Computed values

## intermetallic PdCu$_5$Sn$_2$ (#6), +1% uniaxial strain along [100]
GGA-PBEsol results
calculated band gap E$_g$: 0.00 eV

## InAl$_2$As$_3$ (indium aluminum arsenide) (#119)
GGA-PBEsol results
calculated band gap E$_g$: 0.99 eV

## YInAlN$_3$ (yttrium indium aluminum nitride) (#38)
GGA-PBE results
calculated band gap E$_g$: 0.00 eV

## Li$_7$NbO$_6$ (lithium niobium oxide) (#146), +3% biaxial strain in the (10-10) plane, other dimensions held
GGA-PBE results
calculated band gap E$_g$: 3.74 eV

## sinoite (disilicon dinitride oxide), -1% uniaxial strain along [001]
PBEsol+D3 results
calculated band gap E$_g$: 5.10 eV

## Ta$_2$NbP$_3$ (tantalum niobium phosphide) (#189), at 4 GPa
AM05 results
calculated band gap E$_g$: 0.00 eV

## Sn$_2$GeSi$_3$N$_8$ (#6), -2% biaxial strain in the (001) plane
GGA-PBE results
calculated band gap E$_g$: 2.14 eV

## K$_4$AgAuSbAs (#8), -0.75% biaxial strain in the (001) plane
B3PW91 results
calculated band gap E$_g$: 1.99 eV

## TaTiCN (R3m)
LDA results
calculated band gap E$_g$: 0.00 eV

## HfSn$_3$O$_8$ (hafnium tin oxide) (#6), +1.6% uniaxial strain along [100]
PBE0 results
calculated band gap E$_g$: 4.51 eV

## aluminium nitride (#194)
GW (G0W0 from PBE) results
calculated band gap E$_g$: 6.36 eV
experimental value: AlN (hexagonal, P63mc): band gap = 5.9 eV (293 K)

## GeV$_4$C$_4$Sn (#44)
GGA-PBEsol results
calculated band gap E$_g$: 0.00 eV